Computed values

PBEsol ΔSCF on r2SCAN+rVV10 geometries run on Si(100)-(2×1), with one F on each dimer atom, N atom (in C5H5N; bonded to 2 C, and to Si of the surface) of reacted pyridine (inserted into a surface Si-Si bond), coverage 0.85 per nm² (remark: not checked against measurements; other products may be lower) finished: core-level N 1s binding-energy shift (relative to N bonded to 2 C in gaseous pyridine) = 0.14 eV
r2SCAN ΔSCF on r2SCAN+rVV10 geometries run on β-Si3N4(0001) slab terminated by 6.0 NH2 and 6.0 NH per square nanometer of surface, N atom (bonded to H, and to N of the surface; accepting 2 H bonds from N) of intact adsorbed NH, at a coverage of 0.67/nm² (remark: not checked against measurements; at best metastable, as a reacted form is lower) finished: ΔEB(N 1s) relative to N bound to 3 H in NH3(g) = -3.95 eV, N 1s initial-state shift vs. N bound to 3 H in NH3(g) = -1.29 eV, N 1s final-state shift (screening part only) vs. N bonded to 3 H in NH3(g) = -2.66 eV
HSE06 ΔSCF on r2SCAN+rVV10 geometries run on hydroxylated m-HfO2(001) at a bridging OH coverage of 7.6 nm⁻², N atom (in C6H18N3Sn; bonded to 2 C and Sn; one of 2 alike) of the adsorbed product of the step O-H* + Sn(NMe2)4 → O-Sn(NMe2)3* + HNMe2, at a coverage of 0.95/nm² (remark: not checked against measurements; the product may have lower forms) finished: ΔBE(N 1s) relative to N bound to 2 C and Sn in TDMASn vapor = -1.02 eV
r2SCAN ΔSCF on r2SCAN+rVV10 geometries run on bare Mo(110) slab, N atom (bonded to 2 C and Zr, and to Mo of the surface; one of 3 alike) of intact adsorbed Zr(NMe2)4, at a coverage of 0.89/nm² (remark: not checked against measurements) finished: ΔBE(N 1s) vs. N bonded to 2 C and Zr in Zr(NMe2)4(g), after adding the work function Φ of the adsorbate-free surface = 0.44 eV, initial-state part of the N 1s shift (relative to N bonded to 2 C and Zr in gaseous Zr(NMe2)4, after adding the adsorbate-free surface's work function) = 2.56 eV, final-state (screening) part of the N 1s shift (relative to N bonded to 2 C and Zr in gaseous Zr(NMe2)4, after adding the adsorbate-free surface's work function) = -2.12 eV
r2SCAN ΔSCF on r2SCAN+rVV10 geometries run on α-cristobalite SiO2(101) slab with single (Q3) silanols at a coverage of 4.9 nm⁻², N atom (in C8H24N4Ta; bonded to 2 C and Ta; accepting an H bond from O; one of 4 alike) of the adsorbed product of the step O-H* + Ta(NMe2)5 → O-Ta(NMe2)4* + HNMe2, at a coverage of 0.61/nm² (remark: not checked against measurements; the product may have lower forms) finished: core-level N 1s binding-energy shift (relative to N bonded to 2 C and Ta in gaseous Ta(NMe2)5, the mean over its unlike such atoms) = 0.69 eV, initial-state part of the N 1s shift (relative to N bonded to 2 C and Ta in gaseous Ta(NMe2)5, the mean over its unlike such atoms) = 1.20 eV, final-state (screening) part of the N 1s shift (relative to N bonded to 2 C and Ta in gaseous Ta(NMe2)5, the mean over its unlike such atoms) = -0.51 eV
r2SCAN ΔSCF on r2SCAN+rVV10 geometries run on bare cubic TaN(100), distorted, N atom (in N2; bonded to N, and to Ta of the surface) of reacted N2O (split into N2 (on Ta) and O (on Ta)), coverage 0.65 per nm² (remark: not checked against measurements; the thin slab distorts; the surface is metastable, as it has a lower form; the slab is probably too thin, so it may be 0.4 eV off; other products may be lower) finished: ΔBE(N 1s) relative to N-bonded N in N2O gas, after adding the adsorbate-free surface work function Φ = -5.03 eV, initial-state N 1s CLS vs N bonded to N in N2O(g), with the adsorbate-free surface work function Φ added = 0.25 eV, final-state term of the N 1s CLS (ref. N bound to N in gas-phase N2O, adsorbate-free surface WF added) = -5.28 eV
PBEsol ΔSCF on r2SCAN geometries run on hexagonal BN, boron on the nitrogen site, at the measured lattice, charge -2, atom: N with 3 B at 1.42 to 1.55 Å, 2.8 Å from the defect (remark: such values missed their lab check) finished: N 1s core-electron binding energy shift (ΔCEBE) relative to the pristine lattice = -2.51 eV
r2SCAN ΔSCF on r2SCAN+rVV10 geometries run on bare TiN(100), N atom (bonded to 2 C and Si, and to Ti of the surface; one of 2 alike) of intact adsorbed SiMe2(NMe2)2, coverage 0.86 per nm² (remark: not checked against measurements; the hole is probably overscreened in this small cell) finished: N 1s core-electron binding energy shift (ΔCEBE) from N attached to 2 C and one Si in an isolated SiMe2(NMe2)2 molecule after adding the work function of the surface without adsorbate = -0.09 eV, final-state (screening) part of the N 1s shift (relative to N bonded to 2 C and Si in gaseous SiMe2(NMe2)2, after adding the adsorbate-free surface's work function) = -1.94 eV
RPBE ΔSCF on r2SCAN+rVV10 geometries run on bare Ir(111) slab, N atom (bonded to 2 C and Ti) of intact adsorbed Ti(NMe2)4, at a coverage of 0.98/nm² (remark: not checked against measurements; the hole is probably overscreened in this small cell; a charge-transfer final state, so the main line may lie higher) finished: N 1s BE shift vs. N bonded to 2 C and Ti in Ti(NMe2)4(g) (adsorbate-free surface WF added) = 0.29 eV
PBEsol ΔSCF on r2SCAN+rVV10 geometries run on bare Rh(111) slab, N atom (bonded to 2 C and Si, and to Rh of the surface; one of 2 alike) of intact adsorbed SiH(NMe2)3, at a coverage of 1.01/nm² (remark: not checked against measurements; partly dissociated, with a bond stretched by over 18%; at best metastable, as a reacted form is lower) finished: N 1s core-level shift (CLS) referenced to N with 2 C and one Si as bonded neighbors in the free SiH(NMe2)3 molecule, corrected by adding the work function of the adsorbate-free surface = -0.23 eV
PBEsol ΔSCF on r2SCAN+rVV10 geometries run on hydroxylated β-Ga2O3(010) (5.8 terminal OH/nm², 5.8 bridging OH/nm²), N atom (in C6H6N; bonded to H and C, and to Ga of the surface) of the adsorbed product of the step OH* + aniline → NHPh* + H2O, at a coverage of 0.73/nm² (remark: not checked against measurements; the product may have lower forms) finished: ΔEB(N 1s) relative to N bound to 2 H and C in aniline vapor = -2.87 eV
PBEsol ΔSCF on r2SCAN+rVV10 geometries run on clean surface of InGaZnO4 in the amorphous phase, N atom (bonded to H and 2 Si, and to Ga of the surface; donating an H bond to O) of intact adsorbed SiMe3(NHSiMe3), at a coverage of 0.86/nm² (remark: not checked against measurements; one small patch, and a learned potential made the glass; a bond of the surface opens) finished: core-level N 1s binding-energy shift (relative to N bonded to H and 2 Si in gaseous SiMe3(NHSiMe3)) = 1.37 eV
r2SCAN ΔSCF on HSE06 geometries run on Si3N4 on the polar faces of Al0.25Ga0.75N, N atom (bonded to 3 Si at 1.70 to 2.04 Å; 2.0 Å from the defect's centre; 1.8 Å into the amorphous Si3N4 from the interface at the N face (000-1) of Al0.25Ga0.75N) at a Si dangling bond (backed by three N) (charge -1; 1.0 Å into the amorphous Si3N4 from the interface at the N face (000-1) of Al0.25Ga0.75N) in a stack (remark: atoms' shifts narrowly missed their lab check; one small model of the interface; includes this model's interface dipole) finished: N 1s XPS peak shift towards higher binding energy from the mean peak position inside defect-free Al0.25Ga0.75N = -0.74 eV
r2SCAN ΔSCF on r2SCAN+rVV10 geometries run on hydroxylated anatase TiO2(001), with 4.7 terminal OH per nm², N atom (in C4H13N2OTi; bonded to 2 C and Ti; one of 2 alike) of the adsorbed product of the step O-Ti(NMe2)3* + H2O → O-Ti(NMe2)2(OH)* + HNMe2 (earlier: Ti(NMe2)4 binds at O-H and loses NMe2 as HNMe2), coverage 0.78 per nm² (remark: not checked against measurements; the real surface's full reconstruction is left out; the product may have lower forms) finished: ΔEB(N 1s) relative to N bound to 2 C and Ti in TDMAT vapor = 0.03 eV, initial-state part of the N 1s shift (relative to N bonded to 2 C and Ti in gaseous Ti(NMe2)4) = 1.05 eV, final-state (screening) part of the N 1s shift (relative to N bonded to 2 C and Ti in gaseous Ti(NMe2)4) = -1.02 eV
r2SCAN ΔSCF on HSE06 geometries run on coherent epitaxial film of Al0.25Ga0.75N on the (0001) surface of GaN, N atom (bonded to 1 Al at 1.91 Å and 3 Ga at 1.95 Å; 5.1 Å from the defect's centre; 4.2 Å into the Al0.25Ga0.75N from the interface at the N face (000-1) of GaN) at an N vacancy (charge +1; 0.9 Å into the GaN from the interface at the N face (000-1) of GaN) in a stack (remark: atoms' shifts narrowly missed their lab check; one small model of the interface; the alloy is an ordered stand-in; includes this model's interface dipole) finished: N 1s XPS peak shift towards higher binding energy from the mean peak position inside defect-free GaN = 0.24 eV
RPBE ΔSCF on r2SCAN+rVV10 geometries run on bare Ru(0001) slab, N atom (in C10H24N3W; bonded to C and W, and to Ru of the surface; one of 2 alike) of reacted W(NtBu)2(NMe2)2 (split into C10H24N3W (on Ru) and C2H6N (on Ru)), at a coverage of 0.63/nm² (remark: not checked against measurements; other products may be lower) finished: core-level N 1s binding-energy shift (relative to N bonded to C and W in gaseous W(NtBu)2(NMe2)2, after adding the adsorbate-free surface's work function) = -0.06 eV
r2SCAN ΔSCF on r2SCAN+rVV10 geometries run on bare CoSi2(111), ending in a Si-Co-Si trilayer, N atom (in N2; bonded to N, and to Co of the surface) of reacted N2O (split into N2 (on Co) and O (on Si)), coverage 0.91 per nm² (remark: not checked against measurements; other products may be lower) finished: core-level N 1s binding-energy shift (relative to N bonded to N and O in gaseous N2O, after adding the adsorbate-free surface's work function) = -7.19 eV, initial-state part of the N 1s shift (relative to N bonded to N and O in gaseous N2O, after adding the adsorbate-free surface's work function) = -2.55 eV, final-state (screening) part of the N 1s shift (relative to N bonded to N and O in gaseous N2O, after adding the adsorbate-free surface's work function) = -4.64 eV
PBEsol ΔSCF on r2SCAN+rVV10 geometries run on clean NiAl(110), N atom (bonded to 2 C and Ti; one of 2 alike) of intact adsorbed Ti(NMe2)4, at a coverage of 1.08/nm² (remark: not checked against measurements; the hole is probably overscreened in this small cell) finished: N 1s BE shift vs. N bonded to 2 C and Ti in Ti(NMe2)4(g) (adsorbate-free surface WF added) = 0.20 eV
PBEsol ΔSCF on HSE06 geometries run on Si3N4/Si(111) interface, N atom (bonded to 1 H at 1.01 Å and 2 Si at 1.70 to 1.75 Å; 4.6 Å into the amorphous Si3N4 from the interface) in a stack (remark: atoms' shifts narrowly missed their lab check; one small model of the interface) finished: nitrogen 1s binding energy minus its average over the interior of the amorphous Si3N4 layer = 0.32 eV, N 1s binding-energy shift in the initial-state approximation, referenced to the mean line inside the amorphous Si3N4 layer = 0.01 eV, N 1s binding-energy shift due to final-state effects (reference: average line inside the amorphous Si3N4 film) = 0.31 eV
HSE06 ΔSCF on r2SCAN geometries run on wurtzite AlN [P63mc], B on Al's site next to O on N's site, charge +1, atom: N with 1 B at 1.53 Å and 3 Al at 1.96 to 1.98 Å, 1.5 Å from the defect (remark: such values missed their lab check) finished: N 1s core-electron binding energy shift (ΔCEBE) relative to the pristine lattice = 1.31 eV
r2SCAN ΔSCF run on sinoite (Si2N2O), pair made of an aluminum-on-silicon substitution and a nitrogen vacancy, charge 0, atom: N with 2 Si at 1.69 to 1.70 Å and 1 Al at 1.78 Å, 1.8 Å from the defect (remark: such values missed their lab check) finished: N 1s core-electron binding energy shift (ΔCEBE) relative to the pristine lattice = -0.61 eV, initial-state component of the nitrogen 1s XPS chemical shift, referenced to the defect-free host = -0.50 eV, screening contribution to the N 1s binding-energy shift with respect to the pristine crystal = -0.11 eV
PBEsol ΔSCF on r2SCAN+rVV10 geometries run on hydroxylated monoclinic ZrO2(-111), with 4.5 bridging OH per nm², N atom (in C6H18N3Zr; bonded to 2 C and Zr) of the adsorbed product of the step O-H* + Zr(NMe2)4 → O-Zr(NMe2)3* + HNMe2, coverage 0.75 per nm² (remark: not checked against measurements; the product may have lower forms) finished: change in N 1s binding energy from that of N bonded to 2 C and Zr in tetrakis(dimethylamino)zirconium vapour = -0.55 eV
RPBE ΔSCF on r2SCAN+rVV10 geometries run on bare Cu(111) slab, N atom (bonded to H, N and C) of intact adsorbed benzotriazole, at a coverage of 1.14/nm² (remark: not checked against measurements) finished: core-level N 1s binding-energy shift (relative to N bonded to H, C and N in gaseous benzotriazole, after adding the adsorbate-free surface's work function) = -1.22 eV
PBEsol ΔSCF on r2SCAN+rVV10 geometries run on hydroxylated α-Al2O3(0001), with 15.3 bridging OH per nm², N atom (bonded to 2 C and Zr; accepting an H bond from O; one of 4 alike) of intact adsorbed Zr(NEtMe)4, coverage 0.73 per nm² (remark: not checked against measurements) finished: N 1s binding energy shift relative to N bonded to 2 C and Zr in gas-phase TEMAZ = -0.80 eV